Calculated properties

According to r²SCAN, Ba2RuZn4 (I4/mmm) has a NN Ru–Zn separation of 2.36 Å and a NN Ba–Zn separation of 3.41 Å.
According to r2SCAN+rVV10, La6PtTe5 (C2/m) has a NN La–Pt separation of 2.96 Å and a NN La–Te separation of 3.22 Å.
According to r²SCAN, HfNiIrGa (I-4m2) has a NN Hf–Ir separation of 2.71 Å, a NN Hf–Ni separation of 2.71 Å and a NN Ni–Ga separation of 2.71 Å.
According to r²SCAN, YNb6Sn6 (P6/mmm) has a minimum Nb–Nb interatomic distance of 2.89 Å, a NN Nb–Sn separation of 2.92 Å and a NN Y–Sn separation of 3.13 Å.
At the r²SCAN level, Hf4Co7Si6 (Im-3m) shows a NN Co–Si separation of 2.33 Å and a NN Hf–Co separation of 2.70 Å.
At the r²SCAN level, Rh2IrAl8 (Cm) shows a NN Rh–Al separation of 2.47 Å and a NN Ir–Al separation of 2.56 Å.
At the r²SCAN level, Ag2ZnPdF6 (P21/c) shows a NN Zn–F separation of 1.93 Å, a NN Pd–F separation of 1.97 Å and a NN Ag–F separation of 2.33 Å.
According to r²SCAN, WFeCo2 (Fm-3m) has a NN Fe–Co separation of 2.53 Å and a NN W–Co separation of 2.53 Å.
According to r²SCAN, RbK3Zn2H8 (P-3m1) has a NN Zn–H separation of 1.62 Å, a NN K–H separation of 2.50 Å and a NN Rb–H separation of 2.76 Å.
According to r²SCAN, Tl3IrF6 (Immm) has a NN Ir–F separation of 2.01 Å and a NN Tl–F separation of 2.63 Å.
According to r²SCAN, Y4NiGe8 (Pmm2) has a NN Ni–Ge separation of 2.32 Å, a minimum Ge–Ge interatomic distance of 2.53 Å and a NN Y–Ge separation of 2.97 Å.
According to r²SCAN, Sc8Rh2Al (Imm2) has a NN Sc–Rh separation of 2.61 Å and a NN Sc–Al separation of 2.77 Å.
At the r²SCAN level, CaLa2Co4Ga2 (C2/m) shows a minimum Co–Co interatomic distance of 2.37 Å, a NN Co–Ga separation of 2.43 Å, a NN Ca–Co separation of 2.78 Å and a NN La–Co separation of 3.00 Å.
According to r2SCAN+rVV10, Cs3LuAs2 (Ibam) has a NN Lu–As separation of 2.78 Å and a NN Cs–As separation of 3.60 Å.
According to r²SCAN, Li2CePmSe4 (P2/m) has a NN Li–Se separation of 2.88 Å, a NN Pm–Se separation of 2.94 Å and a NN Ce–Se separation of 2.96 Å.
According to r²SCAN, InTa2S6 (P-3m1) has a NN Ta–S separation of 2.41 Å and a NN In–S separation of 2.63 Å.